## hexagonal TiMoN₂ (P6₃/mmc), (0001) plane strained biaxially by -1%
PBE results
mean density of states in a window of roughly ±0.2 eV centred on EF: 0.582 states/eV per atom

## hexagonal AuC₆ (P6/mmm), 12 GPa
GFN1-xTB (tight binding) results
mean density of states in a window of roughly ±0.2 eV centred on EF: 0.288 states/eV per atom